Computed values

formula	functional	remark	thermochemical threshold energy at 0 K [eV]
gas-phase electron-impact dissociative ionization e + MoOCl2 → MoCl2⁺ + O + 2e	r2SCAN-D4//ωB97X-D3(BJ)	not checked against measurements	15.30